Calculated properties

gaseous RhCl2Br, name: bromodichlororhodium; B2GP-PLYP-D3(BJ)//ωB97X-D3(BJ) (remark: not checked against measurements; a ground state's spin is unsure); vertical ionization energy: 9.54 eV; adiabatic ionization energy: 9.46 eV; adiabatic electron affinity: 3.88 eV
gaseous AlCpCl2, name: dichloro(cyclopentadienyl)aluminium; CCSD(T)//ωB97X-D3(BJ) (remark: not checked against measurements); vertical ionization energy: 9.53 eV; adiabatic ionization energy: 8.97 eV; adiabatic electron affinity (the anion is rearranged): 0.79 eV; anion vertical detachment energy (the anion is rearranged): 2.57 eV
gaseous WH2F4, name: tetrafluorodihydridotungsten; B2GP-PLYP-D3(BJ)//ωB97X-D3(BJ) (remark: not checked against measurements); vertical ionization energy: 11.86 eV; adiabatic ionization energy (the cation is rearranged): 8.74 eV; vertical electron affinity: 1.98 eV; adiabatic electron affinity: 2.53 eV; anion vertical detachment energy: 3.06 eV
gaseous SiH2(OEt), name: ethoxodihydridosilicon; r2SCAN-D4//ωB97X-D3(BJ) (remark: not checked against measurements); vertical ionization energy: 8.03 eV; adiabatic ionization energy: 7.03 eV; vertical electron affinity: 0.44 eV; adiabatic electron affinity: 1.16 eV; anion vertical detachment energy: 1.84 eV
gaseous PtBr2(CO), name: dibromo(carbonyl)platinum; CCSD(T)//ωB97X-D3(BJ) (remark: not checked against measurements); vertical ionization energy: 9.48 eV; adiabatic ionization energy: 9.42 eV; vertical electron affinity: 2.58 eV; adiabatic electron affinity: 3.22 eV; anion vertical detachment energy: 3.60 eV
gaseous SnMeI, name: iodo(methyl)tin; ωB97M-V//ωB97X-D3(BJ) (remark: not checked against measurements); vertical ionization energy: 8.48 eV; adiabatic ionization energy: 8.27 eV; adiabatic electron affinity: 1.39 eV
gaseous WClBr4, name: tetrabromochlorotungsten; PBE0-D3(BJ)//ωB97X-D3(BJ) (remark: not checked against measurements); vertical ionization energy: 8.37 eV; adiabatic ionization energy: 8.25 eV; vertical electron affinity: 3.17 eV; adiabatic electron affinity: 3.40 eV; anion vertical detachment energy: 3.51 eV
gaseous [LiBr]2, name: lithium bromide dimer; B2GP-PLYP-D3(BJ)//ωB97X-D3(BJ) (remark: not checked against measurements); vertical ionization energy: 9.87 eV; adiabatic ionization energy: 8.92 eV; vertical electron affinity: 0.12 eV; adiabatic electron affinity (the anion is rearranged): 0.21 eV; anion vertical detachment energy (the anion is rearranged): 1.46 eV
gaseous CH3CHF2, name: 1,1-difluoroethane; PBE0-D3(BJ)//ωB97X-D3(BJ); vertical ionization energy: 12.32 eV; adiabatic ionization energy: 11.43 eV
gaseous GeMe2(iPr), name: isopropyldimethylgermanium; ωB97M-V//ωB97X-D3(BJ) (remark: not checked against measurements); vertical ionization energy: 7.07 eV; adiabatic ionization energy: 6.13 eV; vertical electron affinity: 0.55 eV; adiabatic electron affinity: 1.33 eV; anion vertical detachment energy: 1.80 eV
gaseous SiHF, name: fluorosilylene; CCSD(T)//ωB97X-D3(BJ); vertical ionization energy: 9.76 eV; adiabatic ionization energy: 9.49 eV; adiabatic electron affinity: 0.68 eV
gaseous IrCp(NMe3), name: (cyclopentadienyl)(trimethylamine)iridium; r2SCAN-D4//ωB97X-D3(BJ) (remark: not checked against measurements; an electronic state is unsure); vertical ionization energy: 5.57 eV